First-principles data

reaction Mo(C6H6)2* → Mo(cyclo[CCHCHCHCHCH])(C6H6)* + H* on Si-terminated hexagonal MoSi2(10-11) by rev-vdW-DF2 (remark: this method missed its lab check) → activation barrier from the adsorbed reactant 1.09 eV, energy of the transition state relative to the gas-phase reactant -0.14 eV
transfer of PF from adsorbed Mo(PF) to the Mo(110) surface, leaving a Mo adatom by r2SCAN+rVV10//rev-vdW-DF2 (remark: the same calculation in rev-vdW-DF2 missed its lab check) → activation barrier from the adsorbed reactant 0.83 eV
reaction Ni(EtCp)2* → Ni(EtCp)* + (EtCp)* on Ni/Si-terminated NiSi(111) by rev-vdW-DF2 (remark: this method missed its lab check; only an estimate, as no saddle converged) → activation barrier from the adsorbed reactant 0.76 eV, energy of the transition state relative to the gas-phase reactant -1.39 eV
the reaction CH2CHCHCCCH2* → CH2CCCHCHCH* + H* on Al/Ir-terminated IrAl(110) by optB88-vdW//rev-vdW-DF2 (remark: the same calculation in rev-vdW-DF2 missed its lab check) → activation barrier from the adsorbed reactant 0.76 eV, energy of the transition state relative to the gas-phase reactant -2.33 eV
the reaction CH2C(CH)CH2* → CH2C(C)CH2* + H* on Ru(0001) by RPBE//rev-vdW-DF2 → activation barrier from the adsorbed reactant 0.30 eV
the reaction SiH2F2* → SiH2F* + F* on Si-terminated C54-TiSi2(111) by optB88-vdW//rev-vdW-DF2 (remark: the same calculation in rev-vdW-DF2 missed its lab check) → activation barrier from the adsorbed reactant 0.78 eV, energy of the transition state relative to the gas-phase reactant 0.45 eV
reaction Ti(CH3CH(CH3)O)2(NH)* → Ti(CH3CH(CH3)O)(NH)* + CH3CH(CH3)O* on N/Ti-terminated TiN(100) by RPBE//rev-vdW-DF2 → activation barrier from the adsorbed reactant 1.72 eV
I atom transfer from adsorbed Al(CH3)I2 to the Al-terminated θ-CuAl2(001) surface, leaving Al(CH3)I* by optB88-vdW//rev-vdW-DF2 (remark: the same calculation in rev-vdW-DF2 missed its lab check) → activation barrier from the adsorbed reactant 0.22 eV, energy of the transition state relative to the gas-phase reactant -1.82 eV
the reaction SiCl4* → SiCl3* + Cl* on Co/Si-terminated CoSi2(110) by RPBE//rev-vdW-DF2 (remark: the saddle is mainly another motion than the bond's breaking; the reactant is unbound in this method, so this means little) → activation barrier from the adsorbed reactant 0.81 eV
elementary step Si(CH3)2* + * → SiCH3* + CH3* on W(110) by rev-vdW-DF2 (remark: this method missed its lab check) → activation barrier from the adsorbed reactant 0.16 eV
reaction Co(tmeda)(C2H4)Cl* → Co(tmeda)Cl* + C2H4* on Al/Co-terminated CoAl(110), tmeda: tetramethylethylenediamine by RPBE//rev-vdW-DF2 (remark: a pose with a barely broken bond is lower; may include the slab's own magnetism) → activation barrier from the adsorbed reactant 0.12 eV
surface reaction CH3* → CH2* + H* on the Ni-terminated δ-Ni2Si(100) surface (axes b < a < c) by optB88-vdW//rev-vdW-DF2 (remark: the same calculation in rev-vdW-DF2 missed its lab check; the saddle has no imaginary mode on a rigid slab) → activation barrier from the adsorbed reactant 0.74 eV